Calculations on the reaction Si-H* + MoO2Cl2 → Si-(MoO2Cl2·H)* on Si(110) covered by a monolayer of hydrogen (one atom bound to each uppermost Si) (1.25 nm² surface unit cell, gas-phase pressure of 10 Pa) with transition-state theory on HSE06-D3(BJ)//r²SCAN+rVV10 (remark: r2SCAN+rVV10 missed its lab check on sticking probabilities; with estimated vibrations) yield an Arrhenius Ea of the reaction from the adsorbed state at 250 °C of 0.79 eV, a log10 of the first-order rate constant for reaction of the adsorbed species, in s⁻¹, at 250 °C of 4.2, a log10 of the backward rate constant (s⁻¹) at 250 °C of 2.8 and a log10(r_fwd / s⁻¹) per site at 250 °C, reverse reaction neglected of -4.1.

Calculations on the reaction cyclo[CH2CH2CHCHCH]* → CpH* + H* on Sc/Si-terminated ScSi(010) (axes c < a < b) with optB88-vdW//rev-vdW-DF2 (remark: the same calculation in rev-vdW-DF2 missed its lab check; the barrier may be too low, as DFT didn't follow the whole path) yield an intrinsic activation energy of the surface step, from the adsorbed reactant of 0.83 eV.

Calculations on Ni2Ge (nickel germanide) [P63/mmc] (crystal structure from r2SCAN) with r²SCAN with spin–orbit coupling (remark: the lattice has imaginary phonons at 295 K in one or more functionals) yield a ⟨vF⟩ of 4.91 ×10⁵ m/s.

With PBE0-D3(BJ), we obtain for gaseous AsMe2(nPr) a shortest As-C bond length (center to ligand) of 1.964 angstrom, a max. As-C bond length (central atom to ligand) of 1.970 angstrom, an IAO partial charge of the central As atom of 0.54 e and a net Bader charge on the As center of 0.89 e.

With rev-vdW-DF2, we obtain for AlMe2Cl adsorbed on bare TiN(111), ending in Ti (coverage 1.08 per nm², intact) (remark: the same calculation in r2SCAN+rVV10 missed its lab check; the program warned about an electronic state; may include a change of the slab's magnetic state; at best metastable, as a reacted form is lower in r2SCAN+rVV10) an adsorption energy with respect to 1/2 (AlMe2Cl)2(g) of -2.22 eV.

Calculations on a surface Mg atom (bonded to 5 O, and to Br of the adsorbate; 0.1 Å above the adsorbate-free surface's top heavy atom) beside reacted HBr (split into Br (on Mg) and H (on O)) on clean MgO(100) surface (adsorbed at an areal density of 0.71/nm²) with PBEsol ΔSCF on r²SCAN+rVV10 geometries (remark: its lab check passed, but had no case like this; other products may be lower) yield an EB(Mg 2p3/2) − EB(substrate Mg 2p3/2) of 0.68 eV.

Calculations on a Mo atom (bonded to 6 F, and to Ni of the surface) of intact adsorbed MoF6 on clean NiAl(110) surface (adsorbed at an areal density of 1.08/nm²) with RPBE ΔSCF on r²SCAN+rVV10 geometries (remark: not checked against measurements; partly dissociated, with a bond stretched by over 18%; about the mean of a spin-split line; less sure for a transition metal in a compound) yield an EB(Mo 3d5/2) + Φ(adsorbate-free surface) − EB(Mo 3d5/2 of Mo bonded to 6 F in gas-phase MoF6) of -8.44 eV.

With r²SCAN, we obtain for the Pt_Ga defect in ZnInGaO4 (zinc indium gallium oxide) [R3m] a QTAIM charge of the Pt atom with the defect in the +2 charge state of 1.60 e, a QTAIM charge of the Pt atom with the defect in the +1 charge state of 1.50 e, a QTAIM charge of the Pt atom with the defect in the 0 charge state of 1.23 e and a QTAIM charge of the Pt atom with the defect in the -1 charge state of 0.84 e.

With HSE06//r²SCAN+rVV10, we obtain for hydroxylated α-Al2O3(0001), with 15.3 bridging OH per nm², after adsorbing 4.4 HF per nm² (1.37 nm² cell) (remark: a rebuilt layer, which a real surface needn't reach) a HOMO level of the slab's upper half relative to vacuum of -7.89 eV and a conduction band edge of the slab's upper half on the absolute (vacuum) scale of -1.05 eV.

Calculations on a Ga atom (bonded to 6 O; 3.82 Å from the defect) at an O vacancy holding one H (charge +1; as H on metal; the missing O was bonded to 4 Ga; nearest metals Ga at 1.8 Å, Ga at 2.1 Å, Ga at 2.2 Å, Ga at 2.3 Å and Ga at 3.4 Å) in Ga2O3 in the amorphous phase with HSE06 on r²SCAN geometries (remark: such values missed their lab check; a learned potential made the glass) yield a gallium-71 quadrupolar coupling C_Q of -12.7 MHz.

With r²SCAN+rVV10, we obtain for N2 on beta-Si3N4 (0001) having 6.0 NH2/nm² plus 6.0 NH/nm² (molecular adsorbate, areal density 0.67 nm⁻²) a distortion energy of the surface on adsorption of 0.00 eV, an adsorbate contribution to the deformation energy of 0.00 eV, an interaction energy of the deformed adsorbate and surface of -0.13 eV, an Ec^nl contribution to E_ads of -0.08 eV, a ΔE_ZPE on adsorption of 0.02 eV and a highest harmonic wavenumber of the adsorbate of 2421 cm^-1.

With a collision-limit estimate on ωB97M-V//PBE0-D3(BJ), we obtain for the gas-phase reaction As(NHMe)3 → As(NHMe)2 + NHMe (remark: not checked against measurements) a log10(k∞,max/s⁻¹) at 200 °C of -10.0, a log10(k∞,max/s⁻¹) at 300 °C of -4.8 and a log10(k∞,max/s⁻¹) at 400 °C of -1.2.

With HSE06, we obtain for interstitial Fe in α-quartz SiO2 [P3221] (charge +1, spin 3/2, about C2 symmetry, nucleus: Si with 4 O at 1.59 to 1.64 Å, 2.73 Å from the atom with the most spin) (remark: the isotropic part lacks core polarization) a weakest principal silicon-29 hyperfine coupling of 0.34 MHz, a ²⁹Si A-tensor principal component of second-largest magnitude of 2.55 MHz and a ²⁹Si A-tensor eigenvalue of greatest magnitude of 2.60 MHz.

With r²SCAN ΔSCF on r²SCAN+rVV10 geometries, we obtain for an O atom (bonded to H and C, and to Ge of the surface) of intact adsorbed MeOH on bare Ge(100) in the p(2×2) buckled-dimer reconstruction (adsorbed at an areal density of 0.78/nm²) (remark: not checked against measurements) an initial-state part of the O 1s shift (relative to O bonded to H and C in gaseous MeOH) of 2.93 eV.

With B2GP-PLYP-D3(BJ)//ωB97X-D3(BJ), we obtain for the gas-phase ion-pair formation e⁻ + Al(NEt2) → Al⁻ + NEt2⁺ (rearranged) + e⁻ (remark: not checked against measurements) an Eth (thermochemical, 0 K) of 8.47 eV.

Calculations on an O atom (neighbours Ga at 1.84 Å (which has 5 O), Ga at 1.84 Å (4 O), Ga at 2.07 Å (4 O); 2.46 Å from the defect) at an O vacancy holding one H (charge -1; as H on metal; the missing O was bonded to 3 Ga; nearest metals Ga at 1.5 Å, Ga at 1.7 Å, Ga at 1.9 Å, Ga at 3.3 Å and Ga at 3.5 Å) in amorphous Ga-Zn-O with Ga:Zn = 5:1 with HSE06 ΔSCF on r²SCAN geometries (remark: not checked against measurements; a learned potential made the glass; metals trap two of the electrons, and in HSE06 such forms are almost never as stable as charge +1; without the cell's charged background, about 0.2 eV higher per unit of positive charge) yield an O 1s core-level shift (CLS) from the mean O binding energy in the pristine film of -0.38 eV.

With ωB97M-V//ωB97X-D3(BJ), we obtain for the gas-phase dissociative electron attachment e⁻ + HfCl3(OPh) → HfCl3 + OPh⁻ (remark: not checked against measurements) an Eth (thermochemical, 0 K) of 2.39 eV.

With r²SCAN+rVV10, we obtain for a Cu monomer on a pseudomorphic Pd monolayer supported on Cu(111) (remark: the added element's arrangement is assumed) a nearest Pd neighbor distance in the transition-state geometry of the most favorable hop of 2.40 angstrom, a hTS of the easiest hop (zero at the clean surface's outermost atom) of 2.12 angstrom, a Bader charge at the saddle point for the most favorable hop of 0.21 e and an abs(ms) of the adatom from Hirshfeld partitioning, saddle point of the lowest-barrier hop of 0.00 μB.

Calculations on the gas-phase dissociative electron attachment e⁻ + HfCl3(acac) → HfCl3 + acac⁻ (acac: acetylacetonato) with PBE0-D3(BJ)//ωB97X-D3(BJ) (remark: not checked against measurements) yield an Eth (thermochemical, 0 K) of 2.78 eV.

Calculations on a Zn atom (in C2H5Zn; bonded to C, and to 2 O of the surface) of the adsorbed product of the step O-H* + ZnEt2 → O-ZnEt* + C2H6 on hydroxylated monoclinic HfO2 (-111) facet with 2.3 terminal OH and 2.3 μ-OH groups per nm² (adsorbed at an areal density of 0.76/nm²) with r²SCAN ΔSCF on r²SCAN+rVV10 geometries (remark: not checked against measurements; the product may have lower forms) yield a core-level Zn 2p3/2 binding-energy shift (relative to Zn bonded to 2 C in gaseous ZnEt2) of -1.58 eV, an initial-state part of the Zn 2p3/2 shift (relative to Zn bonded to 2 C in gaseous ZnEt2) of -0.58 eV and a final-state (screening) part of the Zn 2p3/2 shift (relative to Zn bonded to 2 C in gaseous ZnEt2) of -1.00 eV.

With optB88-vdW//rev-vdW-DF2, we obtain for the reaction Co(tmeda)Cl* → Co(tmeda)* + Cl* on Si-terminated CoSi2(111) (tmeda: tetramethylethylenediamine) (remark: this method puts whole depositions too far uphill) a ΔE_rxn (species adsorbed separately) of -0.35 eV.

Calculations on a N2 molecule at an interstitial site in amorphous InGaZnO with an In:Ga:Zn ratio of 1:2:1 (site beside a cavity, molecular N2 when q = 0, no metal–N bond at either end, n-type limit with EF at the CBM, vs. N2 gas) with DD-PBE0 (remark: a learned potential made the glass; not checked against measurements; without dispersion; one site in one model) yield a formation energy at charge 0 of 1.02 eV.

With PBEsol, we obtain for the band of the wag of H bonded to two Ga (mixed with the bend of GaH bonded to three N; one mode per cell) at the reacting site after the step H2(g) → H* + H* (at an adatom and the nearest rest atom (bare Ga and bare Ga)) on clean GaN(0001)-2×2 with Ga adatoms (computational cell 1.0 nm² in area) (remark: the product may have lower forms; less sure, as it couples to atoms that were held) a vibrational frequency in the harmonic approximation of 563 cm^-1.

With ωB97M-V/SMD//B3LYP-D4, we obtain for the first intermediate formed when H2PO4⁻ cleaves the Si-N bond of Si(NH2)3-N(SiH3)2 (a silicon nitride model cluster) in water (3 further explicit waters, etchant at 1 mol/L, associative path; at this point: adduct) a bond order (Wiberg) of the Si–N linkage to the departing fragment of 0.61, an intrinsic atomic orbital (IAO) charge on the Si center of 1.71 e, an IAO atomic charge on the departing N atom of -1.33 e and a Si–O Wiberg index for the newly created bond of 0.61.

With r²SCAN+rVV10, we obtain for rutile TiO2 with 1 Ti replaced by Sn in a supercell of 8 formula units (film with +2% biaxial strain in the (001) plane, P1 symmetry, ideal rutile frame with a ≤ b) (remark: this method missed its lab check; functionals disagree on whether it's polar; the cell is polar, so this may be a frozen ferroelectric's response; r2SCAN+rVV10 missed a lab check of how strain shifts anatase's soft mode; undoped rutile TiO2 comes out much too soft) a soft-mode frequency (E ∥ a) of 35 cm^-1, a frequency of the b-polarised soft phonon of 35 cm^-1, a soft-mode frequency (E ∥ c) of 95 cm^-1, a soft-mode share of the a-axis lattice permittivity of 0.51, a proportion of the ionic dielectric response along b arising from the soft phonon of 0.61 and a soft-mode share of the c-axis lattice permittivity of 0.53.

With rev-vdW-DF2, we obtain for the reaction Ru(PhEt)* + O* → Ru* + cyclo[C(CH2CH3)CH(O)CHCHCHCH]* on Ru(10-15) (PhEt: ethylbenzene) (remark: this method puts whole depositions too far uphill) a ΔE_rxn (species adsorbed separately) of 1.69 eV.

Calculations on an O vacancy with added N near the interface of amorphous HfO2 on amorphous InGaZn4O7 (6.7 Å into the amorphous InGaZn4O7 from interface 1) with HSE06 (remark: one site in one model) yield a net spin moment, q = 0 of 1 μB, a N–Ga bond length, the shortest bond of the N atom, in charge state 0 of 1.9 angstrom, an IAO partial charge on N (charge state 0) of -0.84 e and a Hirshfeld spin on the main spin-bearing atom, N, q = 0 of 0.74 μB.

Calculations on the reaction Ge-H* + Ge2H6 → Ge-GeH2(GeH3)* + H2 on Si0.5Ge0.5(100)-(2×1), with one H on each dimer atom (1.22 nm² cell) with HSE06-D3(BJ)//r²SCAN+rVV10 (remark: not checked against measurements; one random arrangement of the alloy) yield a ΔE, separated reactants → adsorbed products of -0.80 eV, a reaction energy including product desorption, relative to the separated reactants of -0.72 eV and a desorption energy of the gaseous by-product of 0.07 eV.

Calculations on the aqueous oxidation of the Si-H bond of Si(SiH3)(NH2)(OH)-H (a cluster model of silicon with nitrogen) by H2O2 (3 further explicit waters, etchant at 1 mol/L, multistep oxidation) with LC-ωPBE-D3(BJ)/SMD//B3LYP-D4 (remark: this method missed its lab check) yield a Gibbs free energy of the reactant complex relative to the separated reactants at 25 °C of 32.2 kJ mol⁻¹, a ΔG at 25 °C from the separated reactants to the first transition state (Si–O bond formation with hydrogen transfer) of 57.1 kJ mol⁻¹, a free energy of intermediate 1 (adduct) at 25 °C with respect to the separated reactants of 56.1 kJ mol⁻¹, a free energy of the second transition state (3 hydrogen transfers) with respect to the isolated reactants at 25 °C of 57.0 kJ mol⁻¹, a Gibbs energy ΔG of the 2nd intermediate (addition complex) relative to the infinitely separated reactants at 25 °C of -9.9 kJ mol⁻¹ and a Gibbs energy of the third transition state relative to the separated reactants (H-O forms, Si-H breaks, O-O breaks and 2 H transfers, 25 °C) of 97.5 kJ/mol.

With r²SCAN, we obtain for the Ni_Si defect in 4H-SiC (hexagonal Si site, spin moment 1 μB in charge state +1 and 2 μB in charge state 0) (remark: such values missed their lab check) a reorganisation energy λ for q = +1, starting at the q = 0 equilibrium geometry of 0.23 eV, a Huang–Rhys factor S for relaxation in charge state +1 from the geometry of charge state 0 of 3.9, an effective vibrational energy ħΩ of the charge +1 state along the +1/0 configuration coordinate of 44 meV, a reorganisation energy λ for q = 0, starting at the q = +1 equilibrium geometry of 0.24 eV, a Huang–Rhys factor S for relaxation in charge state 0 from the geometry of charge state +1 of 3.9 and an effective vibrational energy ħΩ of the charge 0 state along the +1/0 configuration coordinate of 49 meV.

Calculations on V_O defect in the interface region of a-ZrO2 on a-Al2O3 (0.9 Å from interface 1 in a-Al2O3, coordinated by 2 Al and 1 Zr) with TASK (remark: one site in one model; includes a wider rearrangement of the stack; not converged with the cell's size; a lower structure may be missing; the same calculation in HSE06 missed its lab check) yield a trap energy ET − EV for the +2/0 transition, with respect to the a-ZrO2 valence band of 3.56 eV.

With ωB97X-D3(BJ), we obtain for gaseous La(OMe)3⁺ (doublet, cation of: trimethoxolanthanum) a zero-point vibrational energy of 3.283 eV.